With rev-vdW-DF2, we obtain for the dissociation of adsorbed MoO into adsorbed Mo and O on Si-terminated tetragonal MoSi2(112) (remark: the saddle has no imaginary mode on a rigid slab; a much lower path may exist) a Mo-O distance in the transition state (breaking bond) of 2.21 Å, a net Bader charge on the adsorbate in the transition state of -1.16 e and a zero-point correction to the forward barrier of -0.02 eV. Calculations on gaseous AlMe(OMe) (name: methoxo(methyl)aluminium) with ωB97M-V without VV10//ωB97X-D3(BJ) (remark: not checked against measurements) yield a mean static electronic polarizability of 10.6 Å³. With HSE06 at r2SCAN's lattice, we obtain for a H interstitial complexed with a vacant Ga site in InGaZnO4 (indium gallium zinc oxide) (P2/m) (Ga and Zn ordered in rows, charge -2, Cs symmetry, local vibrational mode: the 3rd highest of 3, a bend or wag of H across its bond to O) a harmonic wavenumber of 831 cm-1. With PBEsol ΔSCF on r2SCAN+rVV10 geometries, we obtain for an N atom (bonded to 2 C and Si, and to Si of the surface) of intact adsorbed SiH3(NEt2) on adsorbate-free CoSi2(111) cut to expose an intact Si-Co-Si sandwich layer (coverage 0.91 per nm²) (remark: not checked against measurements; at best metastable, as a reacted form is lower) a core-level N 1s binding-energy shift (relative to N bonded to 2 C and Si in gaseous SiH3(NEt2), after adding the adsorbate-free surface's work function) of 0.72 eV. Calculations on the reaction SiH3CH3(g) → SiH2CH3* + H* (dissociative adsorption) at the two atoms of the upper terrace's last dimer (bare Si and bare Si) on 2×1-reconstructed Si(001) with rebonded SB steps, otherwise H-terminated (4.73 nm² cell) with HSE06-D3(BJ)//r2SCAN+rVV10 (remark: r2SCAN+rVV10 missed its lab check on barriers) yield an activation barrier (from the adsorbed state) of 0.15 eV, a transition-state energy (relative to the separated reactants) of -0.27 eV, a reverse barrier of 2.12 eV and an overall barrier (largest rise from any state to a later one) of 0.15 eV. Calculations on the fcc Cu(111) / 7 atomic planes of bcc Mo(110) / fcc Cu(111) junction (listed from the bottom up, matched at 10:8:10 surface cells, strained by up to 1.1%, each crystal's close-packed rows turned from the last one's by 6° then 6°, the two leads aligned) with r2SCAN (remark: an idealized interface) yield an interlayer spacing (between the Mo and the upper Cu) of 2.26 Å and a shortest Mo-Cu distance (between the Mo and the upper Cu) of 2.63 Å. With r2SCAN+rVV10, we obtain for initially bare RuAl(110), after adsorbing 8.0 I per nm² (1.00 nm² cell) (remark: r2SCAN+rVV10's magnetism here may be an artefact) a mean Bader charge before the modification (surface Ru bonded to 2 I of the added atoms) of -1.83 e, a mean Bader charge after the modification (surface Ru bonded to 2 I of the added atoms) of -1.44 e, a mean length of the intact back bonds to Al before the modification (surface Ru bonded to 2 I of the added atoms) of 2.577 Å and a mean length of the intact back bonds to Al after the modification (surface Ru bonded to 2 I of the added atoms) of 2.624 Å. With r2SCAN, we obtain for a Zn atom (bonded to 5 O; 3.60 Å from the defect) at an O vacancy holding one H (charge -1; as H on metal; the missing O was bonded to 2 Ga and 1 Zn; nearest metals Zn at 1.2 Å, Ga at 1.8 Å, Ga at 2.2 Å, Zn at 3.1 Å and Zn at 3.6 Å) in non-crystalline In–Ga–Zn oxide with [In]:[Ga]:[Zn] = 1:3:2 (remark: such values missed their lab check; a learned potential made the glass; metals trap two of the electrons, and in HSE06 such forms are almost never as stable as charge +1; includes a lasting rearrangement of the glass; the sign means little, as η is near 1) a quadrupole coupling C_Q of ⁶⁷Zn of -13.7 MHz and a field-gradient asymmetry η of 0.98. Calculations on one impact of a neutral 8 eV He atom on W(100) without adsorbates (incident along the normal, on a line that passes 1.87 Å from W at the top and 1.94 Å from W at the top, slab at 0 K, depths below the host's highest atom, negative above it) with r2SCAN molecular dynamics (remark: one trajectory, not a mean) yield a depth of the projectile (at 22.8 fs) of 0.15 Å, a depth of the projectile (at 27.9 fs) of -0.37 Å, a depth of the projectile (at 32.1 fs) of -0.95 Å, a depth of the projectile (at 35.8 fs) of -1.53 Å, a depth of the projectile (at 42.8 fs) of -2.69 Å and a depth of the projectile (at 46.3 fs) of -3.28 Å. Calculations on a suspended 5-cation-layer-thick membrane cut parallel to the (011) plane of polar orthorhombic HfO2 (Pmn2_1) (indexed on a 3.4 × 5.1 × 3.8 Å cell, with 1 × (OH⁻ added on the positive face and H⁺ added on the negative face) per 43 Å² cell, faces named by its polarization as cut) with one-shot HSE06 on r2SCAN+rVV10 orbitals and geometries (remark: not checked against measurements; the film left that phase as it relaxed, and what it became depends on the search; rough, as the bare film leaves this phase) yield an energy change from the bare film (per pair of charges put on the faces, taking up H2O, negative if favorable) of 0.508 eV. Calculations on the reactant complex of the gas-phase reaction SiCl(CH3)3 + Si(O)(OSiH3)2 → Si(CH3)3(OSiCl(OSiH3)2) (singlet; second reactant: a molecular model of a silanone, which is an Si=O; surface modeled: silica) with ωB97X-D3(BJ) yield a Si-Cl distance (bond that the reaction breaks) of 2.18 Å, a Si-Cl Mayer bond order (bond that the reaction breaks) of 0.79, a Si-O distance (bond that the reaction forms) of 3.18 Å, a Si-O Mayer bond order (bond that the reaction forms) of 0.03, a Si-Cl distance (bond that the reaction forms) of 2.38 Å and a Si-Cl Mayer bond order (bond that the reaction forms) of 0.47. Calculations on interstitial O2 in amorphous In-Zn-O (In:Zn = 1:5) (at a site beside a void where it rests at charge 0 as a triplet O2 molecule, with O bonded to no metal, and O bonded to Zn at 2.34 Å, Fermi level at the conduction band minimum, against O2 gas) with r2SCAN (remark: a learned potential made the glass; not checked against measurements, and a related check on crystals missed; without dispersion; one site in one model; includes a lasting rearrangement of the glass) yield a formation energy (charge 0) of 0.95 eV, a formation energy (charge -1) of 0.13 eV and a formation energy (charge -2) of 0.68 eV. With HISS, we obtain for a Si vacancy with added H near the interface of SiO2 on Si(001) (model 3) (3.4 Å into the Si from interface 1) (remark: one site in one model; includes a wider rearrangement of the stack; not checked against measurements) a binding energy (positive if bound) relative to a free H atom (charge -1 before and after) of 3.06 eV, a binding energy (positive if bound) relative to a free H atom (charge -2 before and after) of 2.94 eV and a binding energy (positive if bound) relative to a free H atom (Fermi level at the CBM of Si) of 3.06 eV. Calculations on a C atom (bonded to O and 2 C) of intact adsorbed acetylacetone (enol) on clean c-TaN(100) with a distorted structure (coverage 0.65 per nm²) with r2SCAN ΔSCF on r2SCAN+rVV10 geometries (remark: not checked against measurements; the thin slab distorts; the surface is metastable, as it has a lower form; the slab is probably too thin, so it may be 0.4 eV off; at best metastable, as a reacted form is lower) yield a core-level C 1s binding-energy shift (relative to C bonded to O and 2 C in gaseous Hacac, 1.25, 1.43 and 1.50 Å from its heavy neighbours, after adding the adsorbate-free surface's work function) of -3.27 eV, an initial-state part of the C 1s shift (relative to C bonded to O and 2 C in gaseous Hacac, 1.25, 1.43 and 1.50 Å from its heavy neighbours, after adding the adsorbate-free surface's work function) of -0.18 eV and a final-state (screening) part of the C 1s shift (relative to C bonded to O and 2 C in gaseous Hacac, 1.25, 1.43 and 1.50 Å from its heavy neighbours, after adding the adsorbate-free surface's work function) of -3.09 eV. Calculations on Ge substituting for As at an extrinsic stacking fault (ESF) on (111) in GaAs (gallium(III) arsenide) (F-43m) (charge -1) with r2SCAN (VASP) (remark: not checked against measurements; uncertain by about 0.005 eV from the potential step across the fault) yield a segregation energy (on the site nearest the fault plane, negative if bound, from the side of the polar fault on which the guest's energy is lower) of 0.010 eV and a segregation energy (on the lowest site near the fault, negative if bound, from the side of the polar fault on which the guest's energy is lower) of 0.008 eV. With CCSD(T)//ωB97X-D3(BJ), we obtain for the gas-phase dissociative electron attachment e⁻ + MoCl(OEt) → Mo(OEt) + Cl⁻ (remark: not checked against measurements) a thermochemical threshold energy at 0 K of 0.82 eV.